* bare Cu(111) versus amorphous Si3N4 with 4.3 NH2 and 4.3 NH per nm², initial uptake of tetrakis(tert-butoxo)hafnium after the inhibitor aniline (100 Pa; a full layer wherever it stays), 10 Pa precursor partial pressure: transition-state theory on optB88-vdW//r2SCAN+rVV10 (no better than guessing on published processes) (remark: r2SCAN+rVV10 missed its lab check on sticking probabilities; first steps on ideal surfaces, not a film's selectivity; one patch of a glass that a learned potential made; the limits are for a further step that takes 1 s or no time; the slab has a lower form; this approach missed its lab check on selectivity; uptake on Cu(111) is rough) lower bound on log10(r_uptake on Cu(111) / r_uptake on Si3N4) at 250 °C -3.7, lower bound on log10(r_uptake on Cu(111) / r_uptake on Si3N4) at 350 °C -4.7, orders of magnitude by which uptake on Cu(111) is faster than on Si3N4 at 250 °C, upper limit -0.7, orders of magnitude by which uptake on Cu(111) is faster than on Si3N4 at 350 °C, upper limit -0.3